[TASK] V_O + 2 H near the a-Al2O3/a-SiO2 interface, 0.5 Å from interface 1 on the amorphous SiO2 side (remark: one site in one model; a metastable level in HSE06; includes a wider rearrangement of the stack; the same calculation in HSE06 missed its lab check): transition level above valence band of amorphous Al2O3 (0/-1) = 5.36 eV, transition level above valence band of amorphous Al2O3 (-1/-2) = 3.69 eV